LaBrClI [Pm] (+1.12% shear strain between [100] and [010]) was studied in DFT (PBEsol), where its computed band gap equals 2.6 eV.
PtAl6Ge2 [No. 189] was studied in DFT (PBEsol), where its elastic constant C33 equals 155.3 GPa, its elastic constant C44 equals 45.18 GPa, its Poisson's ratio (Hill average) equals 0.280, its longitudinal speed of sound in a polycrystal equals 5.376 km/s, its transverse speed of sound in a polycrystal equals 2.970 km/s and its elastic Debye temperature equals 385.2 K.
Within DFT (r2SCAN), NiZn3 [No. 139] is found to have a computed band gap of 0.0 eV.
Within PBEsol+SOC, Ta2V2WMn [No. 99] is found to have a computed band gap of 0.0 eV.
cubic In2Ge2O7 was studied in DFT (PBEsol), where its formation energy equals -1.7 eV per atom.
TiV2C2 [Immm] was studied in DFT (PBEsol), where its bulk modulus equals 217 GPa.
HgPbS2 [No. 115] (at 1 GPa) was studied in rVV10 (remark: without LO-TO splitting), where its highest zone-center phonon frequency equals 247 cm⁻¹.
TaCo2P2 [No. 164] was studied in PET-OMat-S (machine-learned potential), where its bulk modulus equals 197 GPa.
Within DFT (PBEsol), Sc2O2Se [P-3m1] is found to have a formation energy of -3.0 eV per atom.
Be3ZnSe3Te [No. 6] was studied in PET-OMat-S (machine-learned potential), where its formation energy equals -0.6 eV per atom.
KAlMo2O8 [No. 164] was studied in DFT (PBEsol), where its lowest optical phonon at the zone centre (negative if imaginary) equals 41.82 cm⁻¹.
Zr2NiSi [No. 11] was studied in DFT (PBEsol), where its bulk modulus equals 147 GPa.
Within DFT (PBEsol), TaCu [No. 123] is found to have a resistivity from phonons at 300 K (in the basal plane) of 10.90 μΩ cm, a resistivity from phonons at 300 K (along c) of 25.65 μΩ cm, an electron-phonon coupling constant λ of 0.621 and an electrons' mean free path at 300 K of 5.298 nm.
Within DFT (LDA), wurtzite GaN [P63mc] (+4.5% shear strain between [1-100] and [11-20]) is found to have a computed band gap of 2.0 eV. When unstrained GaN (hexagonal, P63mc) is measured, the band gap is 3.44 eV (298 K).
NaAuF2 [No. 194] was studied in HSE06+BSE, where its median energy of the optical transitions equals 5.363 eV.
ordered Cd0.4Zn0.6O [No. 160] was studied in MS-B86bl (remark: doubtful: it includes the strain energy of another functional's geometry), where its formation energy equals -1.0 eV per atom.
FeB-type LaSi was studied in OFR2 (remark: doubtful: the cell isn't fully relaxed), where its density of states within about 0.2 eV of the Fermi level equals 0.871 states/eV per atom.
Within hybrid DFT (HSE06), Ge2As2Te5 [No. 164] (-0.75% uniaxial strain along [11-20]) is found to have a computed band gap of 0.5 eV.
ScSeF [C2/m] was studied in HSE06+D3, where its computed smallest direct gap equals 2.663 eV.
ordered Zr0.5Ti0.5As [No. 166] was studied in DFT (LDA), where its density of states within about 0.2 eV of the Fermi level equals 0.599 states/eV per atom and its mean Fermi velocity equals 4.448 10⁵ m/s.
Within mBEEF, Pb4SnSTe4 [No. 166] is found to have a formation energy of -0.4 eV per atom.
eta-AuSn4 [No. 68] (+1.5% uniaxial strain along [100]) was studied in MACE-MPA-0 (machine-learned potential), where its lowest optical phonon at the zone centre (negative if imaginary) equals 12.62 cm⁻¹.
Ag3Pt4Zn [No. 139] (on the lattice of Mg3Pt4Zn) was studied in HSE12s, where its computed band gap equals 0.0 eV.
Within DFT (r2SCAN), NaScAg2Cl6 [No. 146] (+1.5% biaxial strain in the (0001) plane) is found to have a strain normal to the (0001) plane of -1.883 %.
NaAuBaTe2 [No. 13] was studied in DFT (PBEsol) (remark: doubtful), where its hole mass (harmonic mean over directions) equals 0.574 m_e.
Within SevenNet-l3i5 (machine-learned potential), AgLiZnTe2 [No. 156] (remark: without LO-TO splitting) is found to have a highest zone-center phonon frequency of 306 cm⁻¹.
Within DFT (LDA), AgLu2AsSe2 [I-4m2] (remark: doubtful: it includes the strain energy of another functional's geometry) is found to have a formation energy of -0.9 eV per atom.
Within DFT (r2SCAN), Cs2Cd2SnTe4 [No. 12] is found to have a mean electron effective mass of 0.34 electron masses.
thortveitite-type Sc2Ge2O7 [No. 12] (-1.5% biaxial strain in the (100) plane) was studied in hybrid DFT (HSE06), where its computed band gap equals 6.4 eV.
Sr2MgGa7 [No. 21] was studied in PET-MAD-S 1.6 (machine-learned potential), where its formation energy equals -0.5 eV per atom.
MgScCo4 [No. 216] was studied in DFT (LDA), where its density of states within about 0.4 eV of the Fermi level equals 1.305 states/eV per atom, its spin polarisation near the Fermi level equals -46.74 % and its largest spin moment on one atom equals 1.121 μB.
Within N12, AgAuAl2S4 [No. 82] is found to have a formation energy of -0.6 eV per atom.